Simulation summary

Compound & Space group & System & Method & Remark & Result \\
\hline
RhPd & P4/mmm & -3.6% uniaxial strain along [110] & DFT (PBEsol) & without LO-TO splitting & top zone-centre optical mode 234 cm^-1 \\
ilmenite-type MnGeO3 & R-3 & -1.2% uniaxial strain along [0001] & r2SCAN meta-GGA & - & calculated electronic band gap 2.0 eV \\
BiRuO$_{3}$ & R3c, rhombohedral & uniaxially strained by +1.2% along [0001] & DFT (PBEsol) & - & density of states N(E) averaged over approximately E$_{F}$ ± 0.2 eV 0.637 states/eV per atom; E$_{strain}$ 0.658 meV/atom; uniaxial stress (tension positive) 1.687 GPa \\
In$_{6}$SbAs$_{5}$ & P3m1, trigonal & - & DFT (PBEsol) & - & heat of formation -0.2 eV per atom \\